{"formula": "(101̄0) CaSn₂Te₃ surface", "sg": "No. 164", "case": "15.4 Å film", "xc": "r²SCAN", "E_surf [J m⁻²]": 0.36}
{"formula": "Rb2LiCrBr6", "sg": "P-3m1", "case": "(10-10) surface, 18.9 Å film", "xc": "r²SCAN", "E_surf [J m⁻²]": 0.11}